Computed values

1. In3NP2 (Pm): PET-OMat-S (machine-learned potential) volume 22 Å³ per atom